the aqueous cleavage of the Si-Si bond of SiH2-Si on an edge of a ten-atom cage cut from silicon and capped with H, as on a (100) face (a cluster model of silicon) by NH2O⁻ (3 further explicit waters, etchant at 1 mol/L, associative path) was studied in LC-ωPBE-D3(BJ)/SMD//B3LYP-D4 (remark: this method missed its lab check), where its Δ‡G at 25 °C (greatest increase from the reactants or any preceding local minimum) equals 70.2 kJ/mol and its base-10 logarithm of the per-bond Eyring rate in s⁻¹ at 25 °C and an etchant concentration of 1 mol L⁻¹ equals 0.5.
Within ωB97M-V/SMD//B3LYP-D4, the silicon nitride wet-etch step in which two HF molecules cleave the Si-N bond of the model cluster Si(NHSiH3)(OH)2-NHSiH3 in water (3 further explicit waters, etchant at 1 mol/L, its parts already together, an alternative to the lowest path found, associative path) (remark: this method missed its lab check; ωB97M-V's Si-N barriers are far below those from measured etch rates) is found to have a Δ‡G at 25 °C (greatest increase from the reactants or any preceding local minimum) of 47.8 kJ/mol.
Within PBE0-D3(BJ)/SMD//B3LYP-D4, aq. H2SO5 oxidation of GeH3-SiH3 (Ge-Si bond, SiGe cluster model) (3 further explicit waters, etchant at 1 mol/L, its parts already together, one-step oxidation) (remark: this method missed its lab check; ωB97M-V's barriers for Ge and SiGe are far above those from measured etch rates) is found to have a Δ‡G at 25 °C (greatest increase from the reactants or any preceding local minimum) of 114.9 kJ/mol and a log10 of the pseudo-first-order Eyring rate constant per bond in s⁻¹ at 25 °C and 1 mol/L preassociated etchant of -7.3.
the reaction of the OH⁻ anion with SiH2(GeH3)–GeH3 (model compound for SiGe) that cleaves the Si–Ge linkage in water (2 further explicit waters, etchant at 1 mol/L, associative path) was studied in ωB97M-V/SMD//B3LYP-D4 (remark: this method missed its lab check; ωB97M-V's barriers for Ge and SiGe are far above those from measured etch rates), where its Δ‡G at 25 °C (greatest increase from the reactants or any preceding local minimum) equals 41.3 kJ/mol, its base-10 logarithm of the per-bond Eyring rate in s⁻¹ at 25 °C and an etchant concentration of 1 mol L⁻¹ equals 5.5 and its log10 k_Eyring (second order, per bond, k in L mol⁻¹ s⁻¹, dilute limit, 25 °C) equals 5.5.
Within DLPNO-CCSD(T)/CBS//B3LYP-D4 plus ωB97M-V/SMD solvation, the aqueous oxidation of the Si-Sn bond of SiH3-SnH3 (a cluster model of SiGeSn) by H2O2 (3 further explicit waters, etchant at 1 mol/L, an alternative to the lowest path found, one-step oxidation) (remark: this method missed its lab check) is found to have a Δ‡G at 25 °C (greatest increase from the reactants or any preceding local minimum) of 132.7 kJ/mol.
the aqueous reaction SiF3-NHSiH3 + OH⁻ (Si–N scission, SiN_x cluster model) (4 further explicit waters, etchant at 1 mol/L, an alternative to the lowest path found, associative path) was studied in ωB97M-V/C-PCM//B3LYP-D4 (remark: this method missed its lab check; ωB97M-V's Si-N barriers are far below those from measured etch rates), where its Δ‡G at 25 °C (greatest increase from the reactants or any preceding local minimum) equals 58.3 kJ/mol.
the splitting of the Zr–N bond of Zr(OH)3-NHZr(OH)3 (a molecular model of the oxidised surface of zirconium nitride) on reaction with H3PO4 in water (3 further explicit waters, etchant at 1 mol/L, a path on which the metal first binds the new group) was studied in PBE0-D3(BJ)/SMD//B3LYP-D4 (remark: this method missed its lab check; the metal has fewer neighbors than in many solids, so may react far more easily than its film; the metal may hold too few waters; ωB97M-V's barriers on metals are below measured ones; forms with a further bridge, which can be much lower, were left out), where its activation free energy at 25 °C (largest rise from the reactants or any earlier minimum, on or off the pathway) equals 61.5 kJ/mol and its base-10 logarithm of the per-bond Eyring rate in s⁻¹ at 25 °C and an etchant concentration of 1 mol L⁻¹ equals 2.0.
neutral hydrolysis of the Ti–N bond of TiF3-NH2 (a model cluster for the oxidized titanium nitride surface) in water (3 further explicit waters, in pure water, hydrolysis) was studied in ωB97M-V/SMD//B3LYP-D4 (remark: this method missed its lab check; the metal has fewer neighbors than in many solids, so may react far more easily than its film; the metal may hold too few waters; ωB97M-V's barriers on metals are below measured ones), where its Δ‡G at 25 °C (greatest increase from the reactants or any preceding local minimum) equals 50.3 kJ/mol and its log10 k (Eyring, per bond, k in s⁻¹, 25 °C, pure water) equals 4.0.
Within ωB97M-V/SMD//B3LYP-D4, the aqueous cleavage of the Si-Ge bond of SiF3-Ge(GeH3)3 (a cluster model of SiGe) by F⁻ (3 further explicit waters, etchant at 1 mol/L, associative path) (remark: this method missed its lab check; rough, as its top isn't a saddle; ωB97M-V's barriers for Ge and SiGe are far above those from measured etch rates) is found to have a Δ‡G at 25 °C (greatest increase from the reactants or any preceding local minimum) of 31.3 kJ/mol, a base-10 logarithm of the per-bond Eyring rate in s⁻¹ at 25 °C and an etchant concentration of 1 mol L⁻¹ of 7.3 and a log10 k_Eyring (second order, per bond, k in L mol⁻¹ s⁻¹, dilute limit, 25 °C) of 7.3.
the Ga-O bond-breaking reaction in aqueous etching of Ga silicate by the F⁻ ion (cluster model Ga(OH)2(H2O)-OSi(OH)3) (3 further explicit waters, etchant at 1 mol/L, an alternative to the lowest path found, a path on which the metal first binds the new group) was studied in LC-ωPBE-D3(BJ)/SMD//B3LYP-D4 (remark: this method missed its lab check; the metal has fewer neighbors than in many solids, so may react far more easily than its film; the metal may hold too few waters; ωB97M-V's barriers on metals are below measured ones; forms with a further bridge, which can be much lower, were left out), where its Δ‡G at 25 °C (greatest increase from the reactants or any preceding local minimum) equals 55.8 kJ/mol.
the reaction of HF with Si(OH)F2–GeH3 (model compound for SiGe) that cleaves the Si–Ge linkage in aqueous solution (3 further explicit waters, etchant at 1 mol/L, associative path) was studied in ωB97M-V/C-PCM//B3LYP-D4 (remark: this method missed its lab check; ωB97M-V's barriers for Ge and SiGe are far above those from measured etch rates), where its Δ‡G at 25 °C (greatest increase from the reactants or any preceding local minimum) equals 82.4 kJ/mol and its base-10 logarithm of the per-bond Eyring rate in s⁻¹ at 25 °C and an etchant concentration of 1 mol L⁻¹ equals -1.6.
the aqueous reaction Si(NH2)2(OH)-NHSiH3 + HF2⁻ (Si–N scission, SiN_x cluster model) (no further explicit waters, etchant at 1 mol/L, associative path) was studied in r2SCAN-D4/SMD//B3LYP-D4 (remark: this method missed its lab check; probably overstates the barrier, as another protonated group would leave first; with so few waters the barrier may be far off; ωB97M-V's Si-N barriers are far below those from measured etch rates), where its Δ‡G at 25 °C (greatest increase from the reactants or any preceding local minimum) equals 76.2 kJ/mol and its base-10 logarithm of the per-bond Eyring rate in s⁻¹ at 25 °C and an etchant concentration of 1 mol L⁻¹ equals -0.6.